Calculated properties

Rb4Te8UY3 in R-3m by r²SCAN+rVV10 → electrons per atom (filled shells, Te 5s) 1.7, band centre from the valence band top (filled shells, Te 5s) -11.19 eV, electrons per atom (filled shells, Te 5p) 4.8, band centre from the valence band top (filled shells, Te 5p) -2.82 eV
Sc2ZnAl in Fm-3m by r2SCAN meta-GGA → mean Bader charge (Sc) 1.36 e, mean Bader charge (Zn) -1.20 e, mean Bader charge (Al) -1.53 e
Nb2Fe3Zn in P63/mmc by r2SCAN meta-GGA → volume 13.8 Å³/atom
Th2CoSi2 in C2/m by r2SCAN meta-GGA → electrons per atom (filled shells, Si 3p) 2.8, band centre from the Fermi level (filled shells, Si 3p) -2.71 eV
F8HgK3Na3 in R-3m by r²SCAN shifted to the HSE06 gap → refractive index at 589 nm (across c) 1.44, refractive index at 589 nm (along c) 1.43
Ag2AlAu3 in Cmmm by r2SCAN meta-GGA → unscreened plasma energy of free electrons 7.33 eV, least unscreened plasma energy over polarisations 7.09 eV, plasmonic quality −ε1/ε2 at 633 nm 1.8, sunlight absorbed by an opaque piece 19 %, daylight through a 10 nm film 35 %, width of hyperbolic range 0.00 eV
Pt4Rh3Ru in C2/m by r2SCAN meta-GGA → reflectance (450 nm) 77 %, reflectance (550 nm) 81 %, reflectance (633 nm) 82 %, reflectance (650 nm) 83 %
Cl2Li4O in I4/mmm by r²SCAN + spin-orbit coupling → valence spin splitting 0.00 meV, valence spin splitting coefficient α 0.00 eV Å, conduction spin splitting 0.00 meV, conduction spin splitting coefficient α 0.00 eV Å
F2OPb2 in P4_2/nmc by r2SCAN meta-GGA → bulk over shear modulus 1.82, longitudinal sound speed 2.67 km/s, transverse sound speed 1.51 km/s, mean sound speed 1.68 km/s, Debye temperature 186 K, minimum lattice thermal conductivity 0.44 W/(m K)
Al6HfW in P4/mmm by r2SCAN meta-GGA → unscreened plasma energy of free electrons 2.94 eV, least unscreened plasma energy over polarisations 2.54 eV, lowest plasmon 17.75 eV, sunlight absorbed by an opaque piece 47 %, daylight through a 10 nm film 17 %, width of hyperbolic range 0.00 eV
CeRu2Si2 in I4/mmm by r2SCAN meta-GGA → states at the Fermi level per eV per atom of its element (Ce 5d) 0.47, states at the Fermi level per eV per atom of its element (Ce 4f) 1.19, states at the Fermi level per eV per atom of its element (Ru 4d) 0.40, states at the Fermi level per eV per atom of its element (Si 3p) 0.20
C9H15N3O6S in P-1 by r²SCAN+rVV10 → hole mass (along c) 2.8 m_e
MnRu4Ti3 in P4/mmm by r2SCAN meta-GGA → states at the Fermi level 0.45 per eV per atom
FeNi2 in I4/mmm by r2SCAN meta-GGA → formation energy -0.07 eV/atom
Bi2Li3S6Sm in C2/m by r2SCAN meta-GGA → mean electron effective mass 0.57 m_e
CaGa2I8 in C2/m by r²SCAN+rVV10 → energy above hull 9 meV/atom, cohesive energy 2.70 eV/atom, density 4.19 g/cm³, formation energy with spin-orbit coupling -0.876 eV/atom
AsO24P6Ta3 in R3 by r2SCAN meta-GGA → r2SCAN gap without the coupling 3.06 eV
BGaTa2 in P6_3/mmc by r2SCAN meta-GGA → nearest neighbours (Ta–B) 2.22 Å, nearest neighbours (Ta–Ga) 2.81 Å
Au2Ga3Sc3 in P-62m by r2SCAN meta-GGA → unscreened plasma energy of free electrons 4.33 eV, least unscreened plasma energy over polarisations 3.20 eV, lowest plasmon 13.34 eV, plasmonic quality −ε1/ε2 at 633 nm 0.40, sunlight absorbed by an opaque piece 36 %, daylight through a 10 nm film 27 %
Mg4PdAu5 in P4/mmm by r2SCAN meta-GGA → nearest neighbours (Mg–Au) 2.76 Å, nearest neighbours (Pd–Au) 2.81 Å
C28H18Br4CoF2N2O2 in C2 by r²SCAN+rVV10 shifted to the HSE06 gap → refractive index at long wavelengths 1.82, electronic permittivity 3.32, refractive index at 589 nm 1.87, birefringence at long wavelengths 0.271, birefringence at 589 nm 0.308, Abbe number 20
H3RuTh in Cmcm by r2SCAN meta-GGA → permittivity at 633 nm (ε1) 13, permittivity at 633 nm (ε2) 9.7
In5Mg in P4/mmm by r2SCAN meta-GGA → unscreened plasma energy of free electrons 8.46 eV, least unscreened plasma energy over polarisations 7.92 eV, lowest plasmon 11.17 eV, plasmonic quality −ε1/ε2 at 633 nm 2.6, sunlight absorbed by an opaque piece 10 %, daylight through a 10 nm film 14 %
LiNpO6P in P-1 by r2SCAN meta-GGA → electron mass (at 16° from [111]) 5.3 m_e, electron mass (at 15° from [01−1]) 12 m_e